{"formula": "Ti5Zn2Al", "sg": "I4/mmm", "case": "(100) surface, 5.9 Å film", "xc": "HSE06", "calculated band gap E_g [eV]": 0.00}
{"formula": "(100)-oriented NiPd2 surface", "sg": "I4/mmm", "case": "5.4 Å film", "xc": "HSEsol", "calculated band gap E_g [eV]": 0.00}
{"formula": "Cu3MgO4", "sg": "Cmmm", "xc": "HSE06", "remark": "doubtful", "calculated band gap E_g [eV]": 0.72}
{"formula": "Ca4InSb", "sg": "P4/mmm", "case": "(101) surface, 4.3 Å film", "xc": "r2SCAN+SOC", "calculated band gap E_g [eV]": 0.41}
{"formula": "Mn4Sr2Si3Ge", "sg": "Amm2", "xc": "optB86b-vdW", "calculated band gap E_g [eV]": 0.00}
{"formula": "(110)-oriented Pt2NbMg surface", "sg": "P4/mmm", "case": "10.1 Å film", "xc": "HSE06", "calculated band gap E_g [eV]": 0.00}
{"formula": "(010)-oriented CrNbTe5 surface", "sg": "P21/m", "case": "9.3 Å film", "xc": "HSE06", "remark": "doubtful", "calculated band gap E_g [eV]": 0.24}
{"formula": "MnY2KO5", "sg": "Immm", "xc": "HSE06", "remark": "doubtful", "calculated band gap E_g [eV]": 1.18}
{"formula": "Sc4SbTe3", "sg": "Pmm2", "xc": "AM05", "calculated band gap E_g [eV]": 0.00}
{"formula": "(11-20)-oriented Ru7Mo surface", "sg": "P-6m2", "case": "5.4 Å film", "xc": "HSE06", "calculated band gap E_g [eV]": 0.00}
{"formula": "(001)-oriented FeMn2 surface", "sg": "C2/c", "case": "3.9 Å film", "xc": "r2SCAN", "calculated band gap E_g [eV]": 0.00}
{"formula": "Hf4CuZn3", "sg": "P4/mmm", "xc": "HSE06", "calculated band gap E_g [eV]": 0.00}